Calculated properties

At the PBE0-D3(BJ)//ωB97X-D3(BJ) level, gaseous CFClBrI (name: bromochlorofluoroiodomethane) (remark: not checked against measurements) shows an EA_v of 0.72 eV, an electron affinity E(optimized neutral) − E(optimized anion) of 1.75 eV and a VDE (anion) of 2.78 eV.
At the r2SCAN-D4//ωB97X-D3(BJ) level, gaseous Fe(O2CH)2 (name: bis(formato)iron) (remark: not checked against measurements; the double hybrid and the other functionals disagree) shows an EA_v of 0.79 eV.
At the B2GP-PLYP-D3(BJ)//ωB97X-D3(BJ) level, gaseous Nb(NEt2) (name: (diethylamido)niobium) (remark: not checked against measurements; spin-contaminated) shows an EA_v of 0.36 eV, an electron affinity E(optimized neutral) − E(optimized anion) of 0.47 eV and a VDE (anion) of 0.49 eV.
At the PBE0-D3(BJ)//ωB97X-D3(BJ) level, gaseous Mo(MeCp)2 (name: bis(methylcyclopentadienyl)molybdenum) (remark: not checked against measurements) shows an EA_v of 0.23 eV, an electron affinity E(optimized neutral) − E(optimized anion) of 0.42 eV and a VDE (anion) of 0.56 eV.